crystal	space group	case	theory	electron v_avg from x = 0 to 50 nm under an applied field of 32 kV/cm [10⁷ cm/s]	MC-simulated electron mobility μ_n along the applied field [cm²/Vs]
tetragonal HgGaAlGeAs4	No. 82	bands: hse06, direction: fastest, kelvin: 300, field: 32, length: 50	ensemble Monte Carlo (on r2SCAN's valleys corrected by HSE06)	4.28	13000